Rh2 Se2 Y7 (Imm2) | DFT (r2SCAN) | average volume per atom 25.1 Å³/atom
Au1 N3 Ti4 (P6<sub>3</sub>/mmc) | DFT (r2SCAN) | average volume per atom 11.4 Å³/atom
Ca3Pt8Bi (R3m) | DFT (r2SCAN) | unscreened intraband plasma energy 3.35 eV | smallest principal Drude plasma energy ħω_p 2.88 eV | position of the lowest plasmon resonance 11.68 eV | localized surface plasmon resonance quality factor −ε<sub>1</sub>/ε<sub>2</sub> at 633 nm 0.02 | total solar absorptance of an opaque surface 40 % | VLT (10 nm film) 22 %
Pt1 Rh2 (Pnma) | DFT (r2SCAN) | mean Rh Bader volume 13.5 Å^3 | mean Pt Bader volume 15.6 Å^3
ordered Hf<sub>0.5</sub>Zr<sub>1.5</sub>BiP (P3m1) | DFT (r2SCAN) | average imaginary part of the interband relative permittivity (800–2500 nm) 35
Cr3 S2 Te2 (C2/m) | hybrid DFT (HSE06) | computed energy gap for one spin direction 1.76 eV
Ca1 Cl8 Ge3 (Cm) | r²SCAN+rVV10 shifted to the HSE06 gap | threshold energy for direct absorption of 1 per micrometer 3.03 eV | computed absorption threshold measured from the band-gap energy 0.04 eV | threshold energy for direct absorption of 10 per micrometer 3.06 eV | direct-transition absorption coefficient α(589 nm) 0.00 per μm | maximum theoretical PV efficiency for a 0.5-micrometer-thick absorber (direct absorption only) 4.1 %
Ca1 Rh6 Zn5 (Immm) | DFT (r2SCAN) | unscreened intraband plasma energy 5.00 eV | smallest principal Drude plasma energy ħω_p 4.76 eV | position of the lowest plasmon resonance 12.56 eV | localized surface plasmon resonance quality factor −ε<sub>1</sub>/ε<sub>2</sub> at 633 nm 0.15 | total solar absorptance of an opaque surface 37 % | VLT (10 nm film) 31 %
Na4 Pu1 S8 Tb3 (R-3m) | DFT (r2SCAN) | average volume per atom 23.1 Å³/atom
Al1 Ir4 Mg3 Y16 (R3m) | DFT (r2SCAN) | average Bader charge of Y 1.07 e | average Bader charge of Mg -0.63 e | average Bader charge of Ir -3.00 e | average Bader charge of Al -3.03 e
Ca1 Mg4 Zn2 (Cmmm) | DFT (r2SCAN) (remark: metallic, and in good metals electrons carry most of the heat) | ratio of bulk modulus to shear modulus 2.37 | compressional wave velocity 4.81 km/s | v<sub>t</sub> 2.50 km/s | v<sub>m</sub> 2.80 km/s | Debye characteristic temperature 296 K | amorphous limit of the lattice thermal conductivity 0.69 W m⁻¹ K⁻¹
Co4 Ge6 La1 (I-42m) | DFT (r2SCAN) | La 5d partial density of states at the Fermi level per eV per La atom 0.28 | La 4f partial density of states at the Fermi level per eV per La atom 0.067 | Co 3d partial density of states at the Fermi level per eV per Co atom 0.73 | Ge 4s partial density of states at the Fermi level per eV per Ge atom 0.023 | Ge 4p partial density of states at the Fermi level per eV per Ge atom 0.23
Mn1 O6 Ra2 Ta1 (I4/mmm) | r²SCAN+U | electron effective mass 0.52 m0
VFePt6 (P4/mmm) | DFT (r2SCAN) | unscreened plasma frequency 3.98 eV | Fermi velocity v<sub>F</sub> (rms) 3.60 ×10⁵ m/s | figure of merit ρ<sub>0λ</sub> 12.1 ×10⁻¹⁶ Ω m² | ħω_p,min 3.11 eV | Drude plasma energy (maximum over directions) 4.36 eV | electrical resistivity times electron mean free path (ρ·λ) for transport along the best axis 10.4 ×10⁻¹⁶ Ω m²
lanthanum magnesium hexaaluminate (P6<sub>3</sub>mc) | DFT (r2SCAN) | magnitude of e²qQ/h at the Mg site 2.00 MHz | max. NQR freq. (Mg) 0.599 MHz
Mg1 Pd4 Sn3 (I4/mmm) | DFT (r2SCAN) | unscreened intraband plasma energy 6.11 eV | smallest principal Drude plasma energy ħω_p 5.22 eV | position of the lowest plasmon resonance 11.71 eV | localized surface plasmon resonance quality factor −ε<sub>1</sub>/ε<sub>2</sub> at 633 nm 0.81 | total solar absorptance of an opaque surface 32 % | VLT (10 nm film) 35 %